First-principles data

* amorphous mixed oxide of indium, gallium and zinc in the atomic proportions 10:1:1, O atom (bonded to 4 In at 2.11 to 2.23 Å), quenched, defect-free, sample ID 3: r2SCAN with semicore states (remark: such values missed their lab check; a learned potential made the glass) quadrupole coupling C_Q of ¹⁷O -1.79 MHz